First-principles data

GaAs, H–Mg defect pair (Hᵢ–Mg_Ga), charge -1, spin 1/2, about Cs symmetry, nucleus: As with 1 H at 1.71 Å, 3 Ga at 2.45 to 2.57 Å and 1 Mg at 2.58 Å, 1.71 Å from the atom with the most spin by r2SCAN on HSE06 geometries (remark: this charge is never the stable one; not fully relaxed) → ⁷⁵As NQCC 111 MHz, N↑ − N↓ in the atom's Voronoi cell 0.118 electrons